{"compound": "amorphous In-Ga-Zn oxide (In:Ga:Zn = 1:1:4)", "system": "Zn atom (bonded to 4 O; 3.27 Å from the defect) at an O vacancy holding two H (charge +2; as one H on metal and a hydroxyl; the missing O was bonded to 1 Ga and 2 Zn; nearest metals Ga at 1.8 Å, Zn at 1.9 Å, Zn at 2.9 Å, Ga at 3.3 Å and Zn at 3.4 Å)", "method": "HSE06 on r2SCAN geometries", "remark": "such values missed their lab check; a learned potential made the glass", "quadrupole coupling C_Q of ⁶⁷Zn [MHz]": 26.7}
{"compound": "silicon–copper neutral-atom pair in isolation", "system": "lowest-lying state found, taken as positive with the positive pole at Cu", "method": "scalar-relativistic r2SCAN", "dipole moment (1.1 Å apart) [D]": 0.17, "dipole moment (1.2 Å apart) [D]": 0.37, "dipole moment (1.3 Å apart) [D]": 0.62, "dipole moment (1.4 Å apart) [D]": 0.87, "dipole moment (1.5 Å apart) [D]": 0.79, "dipole moment (1.6 Å apart) [D]": 1.01}
{"compound": "amorphous mixed oxide of indium, gallium and zinc in the atomic proportions 4:1:1", "system": "In atom (bonded to 6 O; 3.90 Å from the defect) at an O vacancy holding one H (charge +1; as H on metal; the missing O was bonded to 2 In, 1 Ga and 1 Zn; nearest metals Ga at 2.0 Å, Zn at 2.2 Å, In at 2.4 Å, In at 2.6 Å and In at 2.8 Å)", "method": "DFT (r2SCAN)", "remark": "such values missed their lab check, which had only other elements; a learned potential made the glass", "quadrupole coupling C_Q of ¹¹⁵In [MHz]": 186, "field-gradient asymmetry η": 0.62}
{"compound": "α-cristobalite SiO2(101) with 4.9 Q³ silanols/nm²", "system": "N atom (in C4H12NO3Si; bonded to 2 C and Si; accepting an H bond from O) of the adsorbed product of the step O-SiMe2(NMe2)* + O3 → O-SiMe(NMe2)(CH2-OOOH)* (earlier: SiMe2(NMe2)2 binds at O-H and loses NMe2 as HNMe2), at a coverage of 0.61/nm²", "method": "HSE06 ΔSCF on r2SCAN+rVV10 geometries", "remark": "not checked against measurements; the product may have lower forms", "core-level N 1s binding-energy shift (relative to N bonded to 2 C and Si in gaseous SiMe2(NMe2)2) [eV]": 0.88}